Computed values

ordered W0.75Mo0.25Si2 [Cmmm, orthorhombic], +1% equibiaxial strain in (100) / DFT-PBEsol (remark: doubtful: the average over energy may be far from the value at the Fermi level itself, and can even change the other way) / N(E) within ~0.4 eV of EF: 0.131 states/eV per atom